DFT results

At the HSE06 level, HfAg (P4/nmm) shows a calculated band gap of 0.00 eV.
According to r²SCAN+rVV10, Sc2NiAs (Amm2) (under biaxial strain of -3% in the (001) plane, other dimensions fixed) has a calculated band gap of 0.00 eV.
According to RS-DDH, KAlSiO4 (I-4) has a calculated band gap of 8.67 eV.
According to HISS+SOC, Zr2P2O (C2/m) (-2% biaxial strain in the (100) plane) has a calculated band gap of 0.00 eV.